GeSiO4 in Fdd2, -1.5% uniaxial strain along [001] / rigid-ion Morse (force field) / E(ε) − E(0) 0.776 meV atom⁻¹ / tension-positive uniaxial stress -1.051 GPa
LaFe2CoC in P4/mmm / PBEsol / calculated energy band gap 0.00 eV
tetragonal uranium nitride chloride in P4/nmm, +3% uniaxial strain along [001], other dimensions held / LDA+U / magnetic moment 0.67 μB per atom
MnAgCuAl in F-43m, +2% biaxial strain in the (001) plane, other dimensions held / PBEsol / μ_orb of the most magnetic element 0.003 Bohr magnetons / E(ε) − E(0) 8.104 meV atom⁻¹ / mean in-plane stress σ_∥ (positive = tensile) 4.633 GPa